Computed values

When monoclinic Ca₄Co₄Si₃ (space group C2/c) is calculated with DFT (PBE), the unit-cell parameter a is 20.09 Å, the cell length b is 5.633 Å, the unit cell dimension c is 7.336 Å and the conventional unit-cell parameter β is 108.2 degrees. When trigonal WMoN₂ (space group P3̄m1) (ε_biax = +3.6% in the (0001) plane) is calculated with PBE+rVV10L, the mean atomic volume is 10.6 Å³ per atom. We ran DFT (PBEsol) on tetragonal HfZrSi₂O₈ (space group I4̄) (+2% uniaxial deformation along [001]) and found that its mean atomic volume is 9.8 Å³ per atom. When cubic C (space group Fd3̄m) is calculated with Tersoff (force field), the G_Hill is 571.7 GPa, the Hill Young's modulus E_H is 1202 GPa, the elastic stiffness constant C11 is 1088 GPa, the elastic stiffness constant C12 is 125.2 GPa, the elastic stiffness constant C44 is 641.3 GPa and the Hill-averaged Poisson ratio is 0.051. In experiments on it, the shear modulus is 535.7 GPa (diamond, isotropic polycrystal average), the Young's modulus is 1200 GPa (diamond, approximate value), the C11 is 1079 GPa (diamond, single crystal, 298 K), the C12 is 124 GPa (diamond, single crystal, 298 K, adiabatic), the C44 is 575.8 GPa (diamond, single crystal, 298 K) and the Poisson's ratio is 0.07 (diamond, 298 K). When Zr3P2S3 (space group P-62m) (-1.5% uniaxial strain along [0001]) is calculated with DFT (PBEsol), the mean atomic volume is 18.9 Å³ per atom. We ran r²SCAN+rVV10 on hexagonal Ru₄SiGe (space group P6̄m2) and found that its total magnetic moment per atom is 0.43 μB/atom. We ran MACE-MPA-0 (machine-learned potential) on monoclinic Ge₃Si₃N₈ (space group Cc) and found that its θ_D from the mean sound velocity is 722.3 K. When monoclinic Mo₃Mn₃IrPt (space group Pm) is calculated with DFT (PBEsol) (remark: doubtful: it includes the strain energy of another functional's geometry), the ΔH_f is -0.08 eV per atom.